Simulation summary

Within rev-vdW-DF2, a neutral missing P atom in filled skutterudite Fe4LaP12 (vs. pure elements, 34 atoms/cell) (remark: doubtful: it includes the strain energy of another functional's geometry) is found to have a ΔEf of 3.20 eV.

A neutral missing S atom in YRbS2 (space group R-3m) (vs. pure elements, 28 atoms/cell) was studied in MACE-MPA-0 (machine-learned potential), where its ΔEf equals 4.11 eV.

Within optB88-vdW, a neutral native N interstitial in InAlGaN3 (space group P3m1) (vs. pure elements, 24 atoms/cell) (remark: doubtful: it includes the strain energy of another functional's geometry) is found to have a ΔEf of 3.21 eV.

Within DFT (PBE), a neutral Al vacancy (site 1 of 2) in TiCo3Al2 (space group Pmma) (24-atom cell, from the pure elements) is found to have a ΔEf of 3.21 eV.

Within PET-MAD-S 1.6 (machine-learned potential), the neutral F interstitial in MoTiTe4 (space group P-6m2) (biaxially strained by +1.5% in the (0001) plane, supercell of 24 atoms, pure-element chemical potentials) (remark: doubtful: it includes the strain energy of another functional's geometry) is found to have a ΔEf of -3.20 eV.

Within DFT (PBE), a neutral missing Al atom (next to 9 Al and 3 Mo) in Al5Mo (space group P-1) (Mo-rich environment, 36 atoms per supercell) is found to have a ΔEf of 0.88 eV.

Within AM05, a neutral Si vacancy (site 1 of 2) in Sn2Si3Ge5 (space group Cm) (30-atom cell, from the pure elements) (remark: doubtful: it includes the strain energy of another functional's geometry) is found to have a ΔEf of 2.13 eV.

Within SCAN, a neutral single vacancy (site 1 of 2) in dhcp aluminum (vs. pure elements, 36 atoms/cell) (remark: doubtful: it includes the strain energy of another functional's geometry) is found to have a ΔEf of 0.77 eV.

A neutral missing Te atom (next to 3 Re) in Re3MoS4Te4 (space group R3m) (vs. pure elements, 24 atoms/cell) was studied in DFT (PBE) (remark: doubtful: it includes the strain energy of another functional's geometry), where its ΔEf equals 2.39 eV.

Within DFT (PBEsol), a neutral missing Ca atom in Ca2NI (space group R-3m) (vs. pure elements, 28 atoms/cell) is found to have a ΔEf of 5.12 eV.

A neutral missing Si atom in orthorhombic silicon diselenide (in-plane strain: +1.5% biaxial, plane: (100), cell size: 36 atoms, μ_Se at the Se-rich limit) was studied in MACE-MPA-0+D3(BJ) (machine-learned potential), where its ΔEf equals 1.67 eV.

A neutral native H interstitial in GaCaGeH (space group P3m1) (vs. pure elements, 36 atoms/cell) was studied in DFT (PBE), where its ΔEf equals 1.10 eV.